Computed values

Crystal & Symmetry & System & Functional & Remark & Result \\
\hline
gaseous PHBr2⁺ & - & doublet, cation of: dibromophosphine & ωB97X-D3(BJ) & - & d(P–H) 1.409 Å; central atom–ligand distance d(P–Br) 2.099 Å; angle Br-P-Br 115 degrees; angle subtended at P by Br and H 109 degrees \\
Rh(111) with adsorbed CH₂COH & - & - & r2SCAN+rVV10//rev-vdW-DF2 & the same calculation in rev-vdW-DF2 missed its lab check; the slab's lower magnetic state isn't used & E_form (ref. CH₄(g), H₂O(g), H₂(g)) 2.04 eV \\
interstitial Cl in amorphous In-Ga oxide (In:Ga = 1:1) & - & Fermi level at the conduction band minimum, against ½Cl2 & HISS & a learned potential made the glass; not checked against measurements & standard deviation of the formation energy over sites, charge state -1 0.53 eV \\
lone Ag ad-atom on Ni(111) & - & - & RPBE & - & nearest-neighbor Ni distance at the lowest-energy site 2.63 Å; had at the global-minimum site (zero at the clean surface's outermost atom) 2.17 Å; Bader charge at the lowest-energy site 0.05 e; abs(ms) of the adatom from Hirshfeld partitioning, lowest-energy adsorption site 0.00 Bohr magnetons; hcp-hollow energy minus fcc-hollow energy 0.011 eV \\
an adlayer of acac on Cu(111) & - & 1.41 nm² cell, acac: acetylacetonate & optB88-vdW//rev-vdW-DF2 & not checked against measurements & mean formation energy per adsorbate at 5.0 per nm², referenced to CH₄(g), H₂O(g) and H₂(g) 5.21 eV \\
rearranged F-containing amorphous HfO₂ after adsorption of 5.0 HF/nm² & - & reaction HF(g) → HF(surface, split or whole), cell area 1.20 nm² & HSE06//r2SCAN+rVV10 & not checked against measurements; a rebuilt layer, which a real surface needn't reach; one patch of a glass that a learned potential made & integral reaction energy at this coverage, averaged from zero coverage -1.04 eV; mean reaction energy between 3.3 nm⁻² and this coverage -0.82 eV \\
indium gallium zinc oxide & P2/m & substitutional Li impurity at the Zn site adjacent to a substitutional Li impurity at the Zn site, no cation disorder, lowest-energy defect geometry at each charge & DFT-HSE06 & the pair may not be bound; not checked against measurements & double acceptor level (1-/2-) above Ev 1.28 eV; pressure coefficient of ε(-1/-2) − EV -13 meV/GPa; pressure coefficient of the (-1/-2) transition level relative to the conduction band, as depth below the CBM 36 meV/GPa \\
Mo/β-Mo₂N(001) (single adatom, clean surface) & - & - & transition-state theory on rev-vdW-DF2 & the same calculation in r2SCAN+rVV10 missed its lab check on barriers; the adatom is metastable, as it's lower once it enters or rearranges the surface & site-to-site jump frequency per path along the easiest direction at 25 °C 2.7 s⁻¹; site-to-site jump frequency per path along the easiest direction at 100 °C 640 s⁻¹; site-to-site jump frequency per path along the easiest direction at 250 °C 330000 s⁻¹; site-to-site jump frequency per path along the easiest direction at 400 °C 1e+07 s⁻¹ \\
non-crystalline SiO₂ with 4.1 surface OH groups per square nanometer & - & reaction [C2H3O2]* + TiCl4 → Cl* + [C2H3O2]TiCl3 at a full inhibitor layer of acetic acid (bound by AcOH + OH* → C2H3O2* + H2O; 3.4 per nm²), supercell area of 1.45 nm² & HSE06-D3(BJ)//r2SCAN+rVV10 & not checked against measurements; an unconfirmed saddle; one patch of a glass that a learned potential made; the slab has a lower form & ETS relative to the separated reactants 0.55 eV; activation barrier from the adsorbed state 1.42 eV \\
the reaction HCO* → CH* + O* on Al/Sc-terminated Al3Sc(111) & - & - & harmonic transition-state theory on rev-vdW-DF2 & this method missed its lab check on barriers & log₁₀ of the forward rate constant kf (s⁻¹) at 200 °C 11.0; log₁₀ of the forward rate constant kf (s⁻¹) at 300 °C 11.4; log₁₀ of the forward rate constant kf (s⁻¹) at 400 °C 11.7; base-10 logarithm of the per-site reverse rate constant in s⁻¹ at 300 °C and unit coverages -5.3 \\
Ru (0001), bare & - & reaction C2F3O2* → C2F3O* + O* at a full inhibitor layer of CF3COOH (bound by CF3COOH → C2O2F3* + ½ H2; 6.3 per nm²), supercell area of 1.57 nm² & transition-state theory on optB88-vdW//r2SCAN+rVV10 & r2SCAN+rVV10 missed its lab check on layers' densities and losses; faster ways of decomposing weren't searched; the loss may only thin the layer; the product can fall back, so it assumes a further step that takes 1 s; the products may lie far above their lowest places & log₁₀ of the net reaction rate per surface site (s⁻¹) at 150 °C, side reactions ignored -10.8; log₁₀ of the net reaction rate per surface site (s⁻¹) at 250 °C, side reactions ignored -8.7; log₁₀ of the net reaction rate per surface site (s⁻¹) at 350 °C, side reactions ignored -7.3; log₁₀ of the net reaction rate per surface site (s⁻¹) at 450 °C, side reactions ignored -6.3 \\
a-Si₃N₄ with 4.3 NH₂/nm² and 4.3 NH/nm² & - & reaction N-H* + Hf(NMe2)4 → N-Hf(NMe2)3* + HNMe2 (Hf(NMe2)4 = tetrakis(dimethylamido)hafnium) at a full inhibitor layer of pivalic acid (bound by tBuCOOH + NH2* → C5H9O2* + NH3; 3.4 per nm²), cell footprint 1.16 nm², gas pressure set to 10 Pa & transition-state theory on optB88-vdW//r2SCAN+rVV10 & not checked against measurements; from a constrained structure, not a true saddle; its edge-sharing tetrahedra may be unusually reactive; one patch of a glass that a learned potential made; the slab has a lower form; with estimated vibrations & log10 of the first-order rate constant for reaction of the adsorbed species, in s⁻¹, at 250 °C -85.0 \\